DFT results

With PET-OMat-S (machine-learned potential), we obtain for Ga4Sb3P in P-43m a transverse speed of sound in a polycrystal of 2.458 km/s and an elastic Debye temperature of 268.8 K.